{"formula": "zinc-blende ZnSe", "sg": "F-43m", "case": "Pb on Zn's site, net spin 0 μB at charge +2 and 1 μB at charge +1", "xc": "DD-r2SCAN + one-dimensional multiphonon theory with HSE06 coupling", "remark": "other routes probably dominate; such values missed their lab check badly, and real capture can be far faster", "direct multiphonon capture cross-section at 300 K (hole capture at charge +1) [cm²]": 1e-20}
{"formula": "a-GaZnO (Ga:Zn = 1:5)", "case": "Ga atom (bonded to 5 O; to 4 O without the defect; 3.72 Å from the defect) at an O vacancy holding two H (charge 0; as two H on metals; the missing O was bonded to 1 Ga and 3 Zn; nearest metals Zn at 1.6 Å, Ga at 2.0 Å, Zn at 2.2 Å, Zn at 2.3 Å and Ga at 3.3 Å)", "xc": "DFT-r2SCAN", "remark": "not checked against measurements; a learned potential made the glass; with the core hole its sign may differ", "initial-state Ga 1s binding-energy shift (relative to its element's mean in the defect-free film) [eV]": 0.28, "initial-state Ga 1s binding-energy shift (relative to the same atom without the defect) [eV]": 0.19}
{"formula": "elementary step NiI2* + * → NiI* + I* on Ni2Al3(10-11) with Al termination", "xc": "optB88-vdW//rev-vdW-DF2", "remark": "this method puts whole depositions too far uphill", "reaction energy (each species adsorbed separately) [eV]": -0.06}
{"formula": "uncovered (110) face of tungsten", "case": "band of the skeletal bend at N bonded to two C and two W (mixed with the skeletal bend at W bonded to N and 10 W; the 3rd highest in wavenumber of 3 such; one mode per cell) at the reacting site after the step SiMe3(NMe2) → SiMe3* + NMe2*, cell area 1.1 nm²", "xc": "rev-vdW-DF2", "remark": "not checked against measurements; the product may have lower forms", "infrared intensity (per cell, field normal to the surface) [km/mol]": 0.0}
{"formula": "the aqueous cleavage of the Si-N bond of SiF3-NHSiH3 (a cluster model of silicon nitride) by acid hydrolysis with H3O⁺", "case": "4 further explicit waters, etchant at 1 mol/L, associative path", "xc": "ωB97M-V/SMD//B3LYP-D4", "remark": "this method missed its lab check; probably too high, as the hydronium must stay beside the bond; ωB97M-V's Si-N barriers are far below those from measured etch rates", "gas-phase electronic part of the Gibbs energy barrier at 25 °C [kJ/mol]": 32.6, "continuum solvation part of the Gibbs energy barrier at 25 °C [kJ/mol]": -60.8, "zero-point part of the Gibbs energy barrier at 25 °C [kJ/mol]": 12.4, "thermal enthalpy part of the Gibbs energy barrier at 25 °C [kJ/mol]": -1.6, "entropic (-TΔS) part of the Gibbs energy barrier at 25 °C [kJ/mol]": 55.7}
{"formula": "wurtzite AlN", "sg": "P63mc", "case": "C on N's site next to Ga on Al's site, charge 0, spin 1/2, about C1 symmetry, nucleus: Al with 3 N at 1.87 to 1.92 Å and 1 C at 1.95 Å, 1.95 Å from the atom with the most spin", "xc": "r2SCAN on HSE06 geometries", "quadrupole coupling eQVzz/h of ²⁷Al [MHz]": 4.08, "net spin on the atom (in its Voronoi cell) [electrons]": 0.024}
{"formula": "bare MgO(100) surface", "case": "O atom (bonded to C and Al, and to Mg of the surface) of intact adsorbed AlMe2(OiPr), adsorbed at a surface density of 0.71 × 10¹⁴ per cm²", "xc": "r2SCAN+rVV10", "bond length O-C [Å]": 1.41, "bond length O-Al [Å]": 1.77, "bond length O-Mg (to the surface) [Å]": 2.04, "height above the adsorbate-free surface's top heavy atom [Å]": 2.1}
{"formula": "cubic ZnS (F-43m) with a 3.12% Al fraction on the Zn sublattice (8.0×10²⁰ cm⁻³)", "case": "periodic neutral impurities, r2SCAN lattice of the undoped host, spin-orbit coupling neglected", "xc": "HSE06 on r2SCAN geometries", "remark": "not checked against measurements", "Fermi level above the conduction band edge (undoped host with as many electrons in rigid bands) [eV]": 1.032, "density of states at the Fermi level (undoped host with as many electrons in rigid bands) [per eV per cm³]": 2.6e+21}
{"formula": "gas-phase dissociative electron attachment e⁻ + LaCl3(PMe3) → LaCl2(PMe3)⁻ + Cl", "xc": "r2SCAN-D4//ωB97X-D3(BJ)", "remark": "not checked against measurements; a ground state's spin is unsure", "thermochemical threshold energy at 0 K [eV]": 4.79}
{"formula": "Si3H8* → SiH3SiH2SiH2* + H* on Si-terminated Mo3Si(110) with 8.9 Si/nm² preadsorbed", "case": "surface cell area 1.35 nm²", "xc": "r2SCAN+rVV10//rev-vdW-DF2", "remark": "not checked against measurements", "reaction energy (each species adsorbed separately) [eV]": -1.10}
{"formula": "RuAl(110) with 9.0 F per nm² on its terrace", "case": "etch step *RuF3 + *F → RuF4(g) (the Ru is an adatom, and takes F from the terrace), 1.00 nm² cell", "xc": "r2SCAN+rVV10", "remark": "not checked against measurements; other bonds change too; r2SCAN+rVV10's magnetism here may be an artefact; the initial surface has a lower form; the open-shell product is less sure", "reaction energy (to the separated products) [eV]": 4.92}
{"formula": "bare In0.5Ga0.5As(110) surface", "case": "O atom (bonded to H and O, and to Ga of the surface) of intact adsorbed H2O2, adsorbed at a surface density of 0.69 × 10¹⁴ per cm²", "xc": "r2SCAN on r2SCAN+rVV10 geometries", "remark": "the alloy is an ordered stand-in; at best metastable, as a reacted form is lower; less sure, as electrons probably drifted into a level that the hole pulls down", "Bader charge of O (with the core hole, counting its charge) [e]": -0.53, "adsorbate's gain of Bader electrons with the core hole (which overstates the charge transfer)": 0.57}
{"formula": "cubic GaAs", "case": "gallium-on-arsenic antisite next to a tellurium-on-arsenic substitution, charge -1, atom: Ga with 4 Ga at 2.35 to 2.36 Å, part of the defect", "xc": "DFT-r2SCAN", "Bader charge of Ga (ground state) [e]": -0.05, "change in the Bader charge of Ga (from the perfect crystal) [e]": -0.72}
{"formula": "H interstitial in amorphous In-Al-Zn-O (In:Al:Zn = 3:1:2)", "case": "154-atom model no. 5", "xc": "DFT-r2SCAN", "remark": "a learned potential made the glass; not checked against measurements", "mean energy over all O sites, relative to the most stable form found (charge +1) [eV]": 0.89, "standard deviation of the energy over all O sites (charge +1) [eV]": 0.39}
{"formula": "F-terminated α-quartz SiO2(0001) (9.7 F/nm²)", "case": "etch step (*O)2SiF2 + HF(g) + H2O(g) → (*O)SiF3 + *OH + H2O(g) (HF breaking the Si-O back bond, with H2O as the proton's relay), 1.44 nm² surface cell", "xc": "HSE06-D3(BJ)//r2SCAN+rVV10", "remark": "r2SCAN+rVV10 missed its lab check on barriers; a barrierless path may exist; the saddle may be that of another motion", "activation barrier (from the adsorbed state) [eV]": 0.87, "transition-state energy (relative to the separated reactants) [eV]": 0.16, "reverse barrier (from the adsorbed products) [eV]": 0.63}
{"formula": "Na/Fe(100) (single adatom)", "xc": "RPBE", "distance to the nearest Fe atom (at its lowest site) [Å]": 3.18, "height above the clean surface's outermost atom (at its lowest site) [Å]": 2.56, "Bader charge (at its lowest site) [e]": 0.70, "magnitude of its Hirshfeld spin moment (at its lowest site) [μB]": 0.06}
{"formula": "N on O's site with added H near the interface of amorphous Al2O3 on amorphous InGaZnO4", "case": "2.7 Å into the amorphous InGaZnO4 from interface 2", "xc": "DFT-r2SCAN", "remark": "one site in one model; the glass itself may hold the carrier; the passivant doesn't stay bonded at the defect; a nearby site is lower; a lower state of another sort isn't counted; includes a wider rearrangement of the stack; an unsure charge correction; its depth differs with its charge; the same calculation in HSE06 missed its lab check", "transition level above valence band of amorphous InGaZnO4 (+6/+3) [eV]": 0.70}
{"formula": "amorphous In-Ga oxide (In:Ga = 1:5)", "case": "60 Ga atoms, defect-free, quenched sample 8", "xc": "HSE06 on r2SCAN geometries", "remark": "such values missed their lab check; a learned potential made the glass", "mean size of the quadrupole coupling C_Q of ⁷¹Ga (over all) [MHz]": 17.1, "mean size of the quadrupole coupling C_Q of ⁷¹Ga (over the 34 bonded to 4 O) [MHz]": 18.7, "mean size of the quadrupole coupling C_Q of ⁷¹Ga (over the 23 bonded to 5 O) [MHz]": 15.1, "mean size of the quadrupole coupling C_Q of ⁷¹Ga (over the 3 bonded to 6 O) [MHz]": 15.4}
{"formula": "RuO2", "sg": "P42/mnm", "case": "carbon at an interstitial site, minimum-energy position, for CH4 decomposing to dissolved C and free H2", "xc": "RPBE on rescaled r2SCAN geometries", "remark": "not checked against measurements; run without spin, though r2SCAN would give the crystal moments", "solution energy (without zero-point energy) [eV]": 4.13, "solution energy (with zero-point energy from r2SCAN) [eV]": 3.65}
{"formula": "an As vacancy near the interface of pseudomorphic In0.5Al0.5As on In0.5Ga0.5As(001)", "case": "2.2 Å into the In0.5Al0.5As from interface 1, at a site bonded to 2 Al + 2 In, Fermi level at the VBM of In0.5Ga0.5As, against grey As", "xc": "HISS", "remark": "one site in one model; the defect moves or rebonds away from this site; not converged with the cell's size; not checked against measurements", "formation energy (charge -3) [eV]": 7.61}
{"formula": "amorphous In-Ga-Zn oxide (In:Ga:Zn = 1:2:1)", "case": "O atom (bonded to 2 Ga and 1 Zn; 3.13 Å from the defect) at an O vacancy (charge +2; the missing O was bonded to 2 In and 1 Ga; nearest metals Ga at 2.4 Å, In at 2.4 Å, In at 2.4 Å, Zn at 3.0 Å and In at 3.6 Å)", "xc": "HSE06 on r2SCAN geometries", "remark": "such values missed their lab check; a learned potential made the glass", "quadrupole coupling C_Q of ¹⁷O [MHz]": -4.89}
{"formula": "monoclinic HfO2", "case": "sulfur-on-oxygen substitution next to a strontium-on-hafnium substitution, most stable configuration of each charge state", "xc": "DFT-r2SCAN", "remark": "not checked against measurements", "lowest principal value of the elastic dipole (positive if it expands the crystal) (charge -2, Fermi level at the valence band top) [eV]": 10.3, "middle principal value of the elastic dipole (positive if it expands the crystal) (charge -2, Fermi level at the valence band top) [eV]": 29.4, "highest principal value of the elastic dipole (positive if it expands the crystal) (charge -2, Fermi level at the valence band top) [eV]": 40.6}
{"formula": "hexagonal GeO2", "case": "nickel-on-germanium substitution, chemical potentials referenced to the elemental phases", "xc": "r2SCAN with HSE06 band edges", "remark": "not checked against measurements", "formation energy with Fermi level in mid gap [eV]": 4.71, "most stable charge with Fermi level in mid gap [e]": -1}
{"formula": "the aqueous cleavage of the Si-Si bond of SiF2-Si on an edge of a ten-atom cage cut from silicon and capped with H, as on a (100) face (a cluster model of silicon) by NH2O⁻", "case": "3 further explicit waters, etchant at 1 mol/L, associative path", "xc": "LC-ωPBE-D3(BJ)/SMD//B3LYP-D4", "remark": "this method missed its lab check", "Gibbs energy barrier at 25 °C (largest rise from the reactants or any minimum reached first) [kJ/mol]": 35.8, "log10 of the Eyring rate per bond in s⁻¹ (25 °C, 1 mol/L of etchant)": 6.5}
{"formula": "OsAl", "sg": "Pm-3m", "case": "interstitial Ar, most stable site, Ar next to 4 Al and 2 Os, host Os displaced off the lattice sites, Ar taken from Ar gas", "xc": "RPBE on rescaled r2SCAN geometries", "remark": "not checked against measurements; the small cell strains the interstitial, raising its energy", "solution energy (without zero-point energy) [eV]": 12.38, "solution energy (with zero-point energy from r2SCAN) [eV]": 12.43}
{"formula": "(0001)-oriented β-Si3N4 with 6.0 NH2 and 6.0 NH surface species per nm²", "case": "band of the scissor of NH2 bonded to Si (3 modes per cell) at the reacting site before the step N-H* + RuCp2 → N-Ru(C5H5)* + CpH, cell area 1.5 nm²", "xc": "rev-vdW-DF2", "remark": "not checked against measurements", "infrared intensity (per cell, field normal to the surface) [km/mol]": 87}
{"formula": "the reaction CH3CH2I* → CH3CHI* + H* on Ir(111) precovered with 1.9 (Cp) per nm²", "case": "1.61 nm² cell", "xc": "harmonic transition-state theory on rev-vdW-DF2", "remark": "this method missed its lab check on clean surfaces' barriers; the layer has a lower arrangement that the search missed; any barrier to entering the layer is left out; further bonds break past the saddle", "log10 of the reaction probability per collision from the gas (300 °C, if the layer doesn't block it)": -4.8}
{"formula": "clean Ru(0001) single-crystal surface", "case": "ordered monolayer of the thiol C18H38S (R-SH → RS* + ½ H2, R = octadecyl), areal density 3.97 nm⁻², 1-molecule supercell", "xc": "rev-vdW-DF2", "remark": "this kind of calculation missed its lab check", "monolayer thickness (from the uncoated surface's top atom to the molecules', not counting H) [Å]": 17.8}
{"formula": "4H-SiC", "sg": "P63mc", "case": "sulfur–vacancy pair moving on the silicon sublattice, path: the lowest for long-range travel within one plane, charge +1", "xc": "DD-r2SCAN", "remark": "a rival form or path lies close; the supercell may bias an open shell's anisotropy; not checked against measurements", "slope of the migration barrier with tensile biaxial strain in the (001) plane [meV/%]": -269, "slope of the migration barrier with tensile strain under uniaxial stress along [100] (minimum over orientations) [meV/%]": -198, "slope of the migration barrier with tensile strain under uniaxial stress along [100] (maximum over orientations) [meV/%]": 75}
{"formula": "amorphous HfO2 on an amorphous InGaZn4O7 substrate", "case": "O vacancy with added 2 H (charge +2; 1.4 Å into the amorphous InGaZn4O7 from the interface; nearest its centre are H at 1.2 Å, H at 1.7 Å and O at 2.0 Å) in a stack", "xc": "PBEsol on HSE06 geometries", "remark": "atoms' shifts narrowly missed their lab check; one small model of the interface; includes a wider rearrangement of the stack; atoms move off their sites", "initial-state O 1s binding-energy shift caused by the defect (one atom 3.0 Å from the defect's centre, the lower in value of 2 sorts there) [eV]": -0.30, "initial-state O 1s binding-energy shift caused by the defect (one atom 3.0 Å from the defect's centre, the higher in value of 2 sorts there) [eV]": 0.58, "initial-state O 1s binding-energy shift caused by the defect (one atom 3.2 Å from the defect's centre) [eV]": 0.23, "initial-state Hf 4f binding-energy shift caused by the defect (one atom 3.2 Å from the defect's centre) [eV]": -0.01, "initial-state Zn 2p binding-energy shift caused by the defect (one atom 3.4 Å from the defect's centre) [eV]": 0.24, "initial-state Hf 4f binding-energy shift caused by the defect (one atom 3.5 Å from the defect's centre) [eV]": 0.61}
{"formula": "clean Ag(111) single-crystal surface", "case": "ordered monolayer of the thiol C7H8S (R-SH → RS* + ½ H2, R = benzyl), areal density 3.97 nm⁻², 2-molecule supercell", "xc": "BEEF-vdW on rev-vdW-DF2 geometries", "remark": "not checked against measurements", "work function of the uncoated surface [eV]": 4.67}
{"formula": "Ge4SeS3", "sg": "P-1", "case": "silicon at an interstitial site, ordered phase of the alloy, optimal growth conditions for incorporation, Si chemical potential -1.06 eV relative to its elemental reference", "xc": "r2SCAN+rVV10 with HSE06 band edges", "remark": "a lower state may be missing; not checked against measurements", "formation energy with Fermi level at valence band top (charge -2) [eV]": 4.73, "formation energy with Fermi level in mid gap [eV]": 3.11}